First-principles data

formula & case & method & remark & result \\
\hline
half-reaction [VOF(OH)(H₂O)₃]⁺(aq) + H⁺(aq) + e⁻ → [VOF(H₂O)₄]⁺(aq) & - & r2SCAN-D4/SMD//B3LYP-D4 with no outer waters & the same calculation in ωB97M-V/SMD missed its lab check; the method's mean absolute error on like measurements is 0.26 V & standard reduction potential vs SHE 0.68 V \\
solid Ga2(C5H10N)2H4 (C5H10N has SMILES C1CC[N-]CC1) & molecular crystal, space group P21/c, 2 formula units per primitive cell & r2SCAN+rVV10//rev-vdW-DF2 & the same calculation in rev-vdW-DF2 missed its lab check on differences between like compounds; melting and decomposition are ignored & log10 of the vapor pressure in Pa (25 °C) -1.7; log10 of the vapor pressure in Pa (50 °C) -0.3; log10 of the vapor pressure in Pa (100 °C) 1.9; log10 of the vapor pressure in Pa (150 °C) 3.5; sublimation temperature at a vapor pressure of 1 Torr 381 K \\
amorphous Si3N4 with 4.3 NH2 and 4.3 NH per nm² & reaction N-H* + HfCp(OMe)3 → N-Hf(C5H5)(OMe)2* + MeOH (HfCp(OMe)3 = (cyclopentadienyl)trimethoxohafnium), 1.16 nm² cell & r2SCAN+rVV10 & its edge-sharing tetrahedra may be unusually reactive; one patch of a glass that a learned potential made; the slab has a lower form & length of the new Hf-N bond in the product 2.08 Å \\
fully H-covered Si(111) surface (one terminal H per first-layer Si) & band of the umbrella of CH3 bonded to C (3 modes per cell) at the reacting site after the step Si-H* + Hf(NEtMe)4 → Si-Hf(NEtMe)3* + HNEtMe, cell area 1.2 nm² & rev-vdW-DF2 & the product may have lower forms & harmonic wavenumber (intensity-weighted mean) 1346 cm-1 \\